{"formula": "amorphous La2Si2O7", "case": "reaction La-O + HF → La-F + H-O of one molecule with one La-O bond, at one 2.38 Å bond picked for a low transition state, with the attacked La bonded to 6 O, and the leaving O to 1 Si and 2 La at angles of 105° and 138° to the bond, in the product", "xc": "r2SCAN+rVV10", "remark": "a learned potential made the glass; other bonds change too; the molecule falls apart with no barrier; the attacked bond doesn't fully break", "atoms-in-molecules (AIM) charge on the La undergoing attack [e]": 2.24, "net Bader charge on the departing O [e]": -1.50, "AIM charge on the fluorine atom from the reactant molecule [e]": -0.83, "net Bader charge on the transferring H [e]": 0.64}